compound & symmetry & functional & result \\
\hline
TaPdAu & Imm2 & r2SCAN & electrons per atom (filled shells, Ta 5d) 4.0; band centre from the Fermi level (filled shells, Ta 5d) -2.83 eV; electrons per atom (filled shells, Pd 4d) 9.2; band centre from the Fermi level (filled shells, Pd 4d) -3.64 eV; electrons per atom (filled shells, Au 5d) 9.5; band centre from the Fermi level (filled shells, Au 5d) -5.60 eV \\
S₂SiY₃ & Immm, no. 71 & r2SCAN & electrons per atom (filled shells, Y 4d) 2.0; electrons per atom (filled shells, Si 3p) 3.2; band centre from the Fermi level (filled shells, Si 3p) -2.02 eV; electrons per atom (filled shells, S 3p) 4.7; band centre from the Fermi level (filled shells, S 3p) -5.02 eV \\
Y-Ni-Rh compound YNi₄Rh & Cmmm, no. 65 & r2SCAN & electrons per atom (filled shells, Y 4d) 2.2; band centre from the Fermi level (filled shells, Y 4d) -2.72 eV; electrons per atom (filled shells, Ni 3d) 8.8; band centre from the Fermi level (filled shells, Ni 3d) -1.96 eV; electrons per atom (filled shells, Rh 4d) 8.4; band centre from the Fermi level (filled shells, Rh 4d) -2.63 eV \\
actinium tungsten oxide (Ac₃WO₇) & Cmcm, no. 63 & r2SCAN+U & electrons per atom (filled shells, O 2p) 4.7; band centre from the valence band top (filled shells, O 2p) -3.54 eV \\
cesium gold titanium selenide (CsAuTiSe₃) & C2/m, no. 12 & r2SCAN+rVV10 & electrons per atom (filled shells, Cs 5p) 6.0; band centre from the valence band top (filled shells, Cs 5p) -8.07 eV; electrons per atom (filled shells, Au 5d) 9.5; band centre from the valence band top (filled shells, Au 5d) -3.61 eV; electrons per atom (filled shells, Ti 3d) 2.7; band centre from the valence band top (filled shells, Ti 3d) -2.11 eV \\
Co2Pd5Pt4 & P2/m & r2SCAN & electrons per atom (filled shells, Co 3d) 7.5; band centre from the Fermi level (filled shells, Co 3d) -3.19 eV; electrons per atom (filled shells, Pd 4d) 9.3; band centre from the Fermi level (filled shells, Pd 4d) -2.64 eV; electrons per atom (filled shells, Pt 5d) 9.0; band centre from the Fermi level (filled shells, Pt 5d) -3.36 eV \\
LaRhPdSnSb & P4/nmm & r2SCAN & electrons per atom (filled shells, Pd 4d) 9.4; band centre from the Fermi level (filled shells, Pd 4d) -3.09 eV; electrons per atom (filled shells, Sn 5s) 1.3; band centre from the Fermi level (filled shells, Sn 5s) -7.86 eV; electrons per atom (filled shells, Sn 5p) 2.6; band centre from the Fermi level (filled shells, Sn 5p) -3.07 eV \\
Au₂SbTe & R3̄m, no. 166 & r2SCAN & electrons per atom (filled shells, Au 5d) 9.6; band centre from the Fermi level (filled shells, Au 5d) -4.66 eV; electrons per atom (filled shells, Sb 5s) 1.8; band centre from the Fermi level (filled shells, Sb 5s) -9.37 eV; electrons per atom (filled shells, Sb 5p) 3.3; band centre from the Fermi level (filled shells, Sb 5p) -3.54 eV \\
Mn2SiO5 & Pnnm & r2SCAN+U & electrons per atom (filled shells, Mn 3d) 4.9; band centre from the valence band top (filled shells, Mn 3d) -3.70 eV; electrons per atom (filled shells, Si 3p) 0.9; band centre from the valence band top (filled shells, Si 3p) -5.08 eV; electrons per atom (filled shells, O 2p) 5.1; band centre from the valence band top (filled shells, O 2p) -3.74 eV \\
C₁₄H₂₀O₄ & P1̄, no. 2 & r2SCAN+rVV10 & electrons per atom (filled shells, C 2p) 2.8; band centre from the valence band top (filled shells, C 2p) -4.50 eV; electrons per atom (filled shells, H 1s) 0.7; band centre from the valence band top (filled shells, H 1s) -4.92 eV; electrons per atom (filled shells, O 2p) 4.6; band centre from the valence band top (filled shells, O 2p) -3.71 eV \\
titanium rhodium germanide (Ti₆RhGe₂) & P6̄2m, no. 189 & r2SCAN & electrons per atom (filled shells, Ti 3d) 2.9; band centre from the Fermi level (filled shells, Ti 3d) -1.45 eV; electrons per atom (filled shells, Rh 4d) 8.2; band centre from the Fermi level (filled shells, Rh 4d) -3.51 eV; electrons per atom (filled shells, Ge 4s) 1.4; band centre from the Fermi level (filled shells, Ge 4s) -9.02 eV \\
Mg-Cu-In compound MgCu₅In₇ & Imm2, no. 44 & r2SCAN & electrons per atom (filled shells, Cu 3d) 9.8; band centre from the Fermi level (filled shells, Cu 3d) -3.42 eV; electrons per atom (filled shells, In 5s) 1.2; band centre from the Fermi level (filled shells, In 5s) -5.78 eV; electrons per atom (filled shells, In 5p) 2.3; band centre from the Fermi level (filled shells, In 5p) -3.75 eV \\
barium magnesium palladium germanide (BaMgPdGe₂) & I4̄m2, no. 119 & r2SCAN & electrons per atom (filled shells, Ge 4p) 3.5; band centre from the Fermi level (filled shells, Ge 4p) -2.19 eV \\
MgAgAl2 & Cmcm & r2SCAN & electrons per atom (filled shells, Ag 4d) 9.7; band centre from the Fermi level (filled shells, Ag 4d) -6.33 eV; electrons per atom (filled shells, Al 3p) 2.7; band centre from the Fermi level (filled shells, Al 3p) -3.40 eV \\
manganese nickel gallium nitride (Mn₆NiGaN₂) & Fm3̄m, no. 225 & r2SCAN & electrons per atom (filled shells, Ga 4p) 2.9; band centre from the Fermi level (filled shells, Ga 4p) -3.39 eV; electrons per atom (filled shells, N 2p) 4.4; band centre from the Fermi level (filled shells, N 2p) -6.36 eV \\
Ba-Ag-Sn compound BaAg₃Sn & I4mm, no. 107 & r2SCAN & electrons per atom (filled shells, Ba 5p) 6.0; band centre from the Fermi level (filled shells, Ba 5p) -13.90 eV; electrons per atom (filled shells, Ag 4d) 9.9; band centre from the Fermi level (filled shells, Ag 4d) -4.80 eV; electrons per atom (filled shells, Sn 5s) 1.6; band centre from the Fermi level (filled shells, Sn 5s) -7.37 eV \\